Computed values

r²SCAN with the RPA's correction run on ZrTi3N4 [Cmmm], neutral N vacancy finished: RPA-corrected vacancy formation energy of the most electronegative element = 2.79 eV
r²SCAN with the RPA's correction run on Hf3N [R-3c], neutral N vacancy (VN) finished: RPA-corrected vacancy formation energy of the most electronegative element = 3.60 eV